Calculated properties

Compound & System & Method & Remark & +1/-1 trap level above the valence band edge of amorphous InGa3Zn2O8 [eV] \\
\hline
an O vacancy with added N near the interface of amorphous HfO2 on amorphous InGa3Zn2O8 & 0.1 Å into the amorphous HfO2 from interface 2 & TASK & one site in one model; includes a wider rearrangement of the stack; the same calculation in HSE06 missed its lab check & 1.10 \\